DFT results

4H-SiC (P63mc), Al on Si's site next to B on C's site, in its lowest form at each charge / HSE06 (remark: not checked against measurements) / (0/-1) acceptor level above the valence band: 1.01 eV / linear pressure coefficient of ε(0/-1) − E_VBM: 1 meV/GPa / ∂(E_CBM − ε(0/-1))/∂P: 1 meV/GPa